Cu2HfIn (Fm-3m), (110) slab by DFT (r2SCAN) → workfunction 4.6 eV
Ba2TbWO6 (Fm-3m), (111) surface by DFT (r2SCAN) → workfunction 3.0 eV
B2 CoAl (Pm-3m), (110) surface by DFT (r2SCAN) → workfunction 5.0 eV
ScNiSn (Pnma), (210) slab, nonmagnetic calculation by DFT (r2SCAN) → workfunction 3.9 eV
Nd2IrAg (P21/m), (001) slab by DFT (r2SCAN) → workfunction 2.5 eV
V5GeB2 (I4/mcm), (001) slab by r2SCAN+rVV10 → workfunction 4.8 eV
Cu8Ge (I4/mmm), (301) slab by DFT (r2SCAN) → workfunction 4.9 eV
ZrTa2C2 (R-3m), (01-18) slab by DFT (r2SCAN) → workfunction 3.5 eV
Sr3In2Ge (Cmcm), (041) slab by r2SCAN+rVV10 → workfunction 2.9 eV
Sr2PtAs2 (C2/m), (20-1) slab by DFT (r2SCAN) → workfunction 3.1 eV
RbNi4As3 (P4/mmm), (102) surface, no spin by DFT (PBEsol) → workfunction 4.0 eV
MnCoB (Fmmm), (100) slab by DFT (r2SCAN) → workfunction 5.0 eV